First-principles data

Calculations on H2* dissociation to 2 H* on Cp/Mo(321) at 2.4 Cp/nm² (A = 1.67 nm²) with r2SCAN+rVV10//rev-vdW-DF2 (remark: the same calculation in rev-vdW-DF2 missed its lab check on clean surfaces' barriers; the layer has a lower arrangement that the search missed) yield an Ea from the adsorbed reactant of 0.12 eV, a reverse barrier referenced to the products adsorbed separately of 1.15 eV and a saddle-point energy with respect to the gaseous reactant of -0.45 eV.
Calculations on N on O's site next to interstitial H in α-quartz SiO2 (space group P3221) (net spin 1 μB at charge +1 and 0 μB at charge 0) with HSE06 (remark: such values missed their lab check) yield a Franck–Condon energy EFC in final charge state +1, from the ground-state geometry of initial charge state 0 of 1.22 eV, an electron–phonon coupling strength (Huang–Rhys factor) in charge state +1, from the geometry of charge state 0 of 22, an effective phonon energy at charge +1, +1/0 configuration coordinate of 46 meV, a Franck–Condon energy EFC in final charge state 0, from the ground-state geometry of initial charge state +1 of 1.41 eV, an electron–phonon coupling strength (Huang–Rhys factor) in charge state 0, from the geometry of charge state +1 of 23 and an effective phonon energy at charge 0, +1/0 configuration coordinate of 53 meV.
With DD-PBE0 on HSE06 geometries, we obtain for Y on Hf's site next to Zr on Hf's site in monoclinic HfO2 (space group P21/c) (charge +1, spin 1, about C1 symmetry, nucleus: O with 2 Hf at 2.15 to 2.17 Å and 1 Y at 2.37 Å, with the most spin) an a_iso(¹⁷O) of -20.8 MHz, an A_dip(¹⁷O) (A∥ = A_iso + 2A_dip) of -58.8 MHz, a ¹⁷O quadrupolar coupling constant CQ of -13.9 MHz and a spin density integrated over the atom's Voronoi cell of 0.785 electrons.
With r2SCAN, we obtain for interstitial B at the coincidence interface of tetragonal MoSi2(110) with N-terminated wurtzite AlN(000-1) (area per solute 0.71 nm², supercell with 4:9 surface cells, rotation angle 0.1°, in-plane strains in AlN of -2.8% and -3.1%) (remark: not checked against measurements; an idealized interface, with no sites tried inside the AlN; the fracture surfaces are metastable; the conductor would break within itself first) a free-surface segregation energy (interstitial, bulk MoSi2 reference, solute on the MoSi2 fracture face, negative = binding) of -2.74 eV.